cesium hexafluoroplatinate(IV) [Fm-3m, No. 225] by GGA-PBEsol -> lowest optical phonon frequency at Γ (imaginary shown as negative) 58.90 1/cm
Ti3Mo5 [Cmmm, No. 65] by GGA-PBEsol -> atomic volume 15.2 Å^3/atom
Ca2AgIn [P4/mmm, No. 123] by GGA-PBEsol -> electronic density of states near the Fermi level (within about 0.2 eV) 0.628 states/eV per atom, VRH shear modulus G 19.78 GPa, Hill-averaged Young's modulus 50.97 GPa, elastic modulus C11 57.30 GPa, elastic modulus C12 26.01 GPa, elastic modulus C13 36.30 GPa
HfPdAl2 [P4/mmm], on the lattice of HfPdGa2 by HISS -> electronic density of states near the Fermi level (within about 0.2 eV) 0.306 states/eV per atom, Fermi velocity averaged over the Fermi surface 8.110 10⁵ m/s
Cu2HgPbS4 [I-42m] by HSE (remark: without LO-TO splitting) -> ω_max(Γ) 317 1/cm
Sc2Se [P4/nmm, No. 129] by LDA (remark: doubtful: it includes the strain energy of another functional's geometry) -> formation energy from the elements -1.10 eV atom⁻¹
Rb2MnI4 [I4/mmm], -2.25% biaxial strain in the (001) plane by GGA-PBEsol -> highest Gamma-point phonon wavenumber of the calculated cell 167.3 1/cm, largest atomic spin magnetic moment 4.300 μ_B, energy difference ΔE with respect to the unstrained lattice 3.963 meV atom⁻¹, direction-averaged in-plane stress σ_ip (positive for tension) -0.731 GPa
Rh2CuSi [P4/mmm] by AM05 -> electronic density of states near the Fermi level (within about 0.2 eV) 0.412 states/eV per atom, Fermi velocity averaged over the Fermi surface 4.584 10⁵ m/s
Ti3Ru5 [P-6m2, No. 187], lattice fixed to that of Mo3Ru5 by MS2 -> calculated band gap E_g 0.00 eV
CuInGeS4 [I-4, No. 82], ε_biax = +2% in the (100) plane by GGA-PBEsol -> lowest optical phonon frequency at Γ (imaginary shown as negative) 80.68 1/cm
Mg2CdHg4Se7 [R3m, No. 160] by r²SCAN -> atomic volume 28.5 Å^3/atom
KNaSnF6 [P312] by SevenNet-0 (machine-learned potential) -> VRH shear modulus G 10.22 GPa, Hill-averaged Young's modulus 26.51 GPa, elastic modulus C11 43.18 GPa, elastic modulus C12 21.80 GPa, elastic modulus C13 13.51 GPa, elastic modulus C33 23.98 GPa
Ta3Pd2 [I4/mmm, No. 139], ε_biax = -1% in the (001) plane by SevenNet-0 (machine-learned potential) -> lowest optical phonon frequency at Γ (imaginary shown as negative) 75.71 1/cm
NiPtTe10 [C2/m] by HISS -> calculated band gap E_g 0.00 eV
KLi2As [R-3m, No. 166] by GGA-PBEsol -> lowest optical phonon frequency at Γ (imaginary shown as negative) 63.94 1/cm
Ag7Sn [Fm-3m, No. 225] by r2SCAN+SOC -> atomic volume 18.0 Å^3/atom